[DFT (LDA)] CuPt-type In₀.₅Al₀.₅P: formation energy = -0.38 eV/atom
[MACE-MPA-0 (machine-learned potential)] KBiTi₂Se₆ (space group P4/mmm) (remark: without LO-TO splitting): highest zone-center phonon frequency = 231 cm-1
[HSE06@PBE] Ge₂Si (space group P3m1): computed band gap = 1.09 eV
[MACE-MPA-0 (machine-learned potential)] ordered LiTa₀.₅Nb₀.₅O₃ (space group R3̄), -1% uniaxial strain along [11-20]: energy relative to the unstrained cell = 0.761 meV/atom, uniaxial stress, positive in tension = -2.209 GPa